DFT results

| Compound | Case | Theory | q<sub>IAO</sub>(Mn) [e] | Intrinsic atomic orbital charge on the 5-aminotetrazolate ligand [e] | ⟨q<sub>IAO</sub>⟩ of the H₂O ligands [e] | Intrinsic atomic orbital (IAO) charge of the hydroxo ligand [e] | Intrinsic atomic orbital (IAO) charge of the most positive hydrogen [e] | Atomic spin population of manganese |
|---|---|---|---|---|---|---|---|---|
| aqueous-phase [Mn(CH<sub>2</sub>N<sub>5</sub>)(OH)(H<sub>2</sub>O)<sub>4</sub>] | distorted octahedral, sextet, ligand bound by 1 ring N; ligand, in any protonation state: 5-aminotetrazolate | ωB97M-V/SMD//B3LYP-D4 with no outer waters | 1.42 | -0.81 | 0.04 | -0.76 | 0.428 | 4.79 |